| Formula | System | Theory | Calculated band gap [eV] |
|---|---|---|---|
| Ca2FeO3Cl | 2D sheet, strained +2% along both in-plane axes | PBEsol | 0.00 |